Computed values

GGA-PBEsol gives Ga substituting for Zn in La2Ir4ZnGe3 (space group P-4m2) (1 in 4) a density of states within about 0.4 eV of the Fermi level of 0.548 states/eV per atom. HISS gives the (001) surface of IrCo (space group I41/amd) (7.4 Å film) (remark: doubtful: it includes the strain energy of another functional's geometry) a surface energy of 2.57 J/m2. vdW-DF-cx predicts that orthorhombic Ba2Sr2HfTiS8 (space group Amm2, No. 38) (remark: doubtful: it includes the strain energy of another functional's geometry) has an energy of mixing from BaSrTiS4 and BaSrHfS4 in the I4mm structure of 0.849 meV/atom. HSE gives Ta6Nb (space group C2/m) (remark: doubtful: it includes the strain energy of another functional's geometry) an energy of formation of -0.01 eV/atom. HSE predicts that the (100) orthorhombic cesium lead tribromide surface (space group Cmcm, No. 63) (thickness t = 4.5 Å) has a computed band gap of 3.78 eV. HSE gives a neutral Sr vacancy (VSr) in tetragonal SrIrGe3 (strontium iridium germanide) (space group I4mm, No. 107) (pure-element reservoirs, 25-atom supercell) (remark: doubtful: it includes the strain energy of another functional's geometry) a defect formation energy of 3.98 eV. HSE predicts that a Ga dopant on a Zn site (GaZn) (site 1 of 3) in tetragonal RhPd4Zn5 intermetallic (space group P4/mmm, No. 123) (substituted fraction x = 1/20) (remark: doubtful: it includes the strain energy of another functional's geometry) has a substitution energy of -0.12 eV. r2SCAN+SOC predicts that the (11-20) rhombohedral ruthenium metal surface (space group R-3m, No. 166) (thickness t = 4.0 Å) has a work function of 4.34 eV. In experiments on Ru (P63/mmc), the work function is 4.8 eV (approximate). HSE gives a Na dopant on a Ti site (NaTi) (3-fold site) in hexagonal titanium aluminum carbide 312 (space group P63/mmc, No. 194) (substituted fraction x = 1/24) a density of states within about 0.4 eV of the Fermi level of 0.274 states/eV per atom. HSEsol predicts that the (010) monoclinic Mg3SeTe2 surface (space group Cc, No. 9) (thickness t = 20.0 Å) has an ionization energy of 6.33 eV. GGA-PBEsol predicts that CaPd2GeSi (space group I4mm) has a bulk modulus of 107 GPa. DD-r2SCANH+SOC predicts that a Pb dopant on a Se site (PbSe) (site 2 of 2) in orthorhombic selenium(IV) oxide (space group Pmc21, No. 26) (25% Pb-doped) has a computed widest gap near the Fermi level of 2.701 eV and a computed gap between filled and empty levels of 2.701 eV.